Bi₂Ca₄N (I4/mmm, #139) / r2SCAN+rVV10 / resistivity times mean free path along worst axis 45.5 ×10⁻¹⁶ Ω m²
CuZn(SeO3)2 (P21/c) / r2SCAN+U / site moments (Cu) 0.72 μB